Calculated properties

HSE predicts that Cd4SSe2Te in Pmm2 (+2% uniaxial strain along [010], other dimensions held) has a calculated smallest direct gap of 1.072 eV.
GGA-PBEsol gives PtSiC in No. 216 a formation energy of 0.9 eV per atom.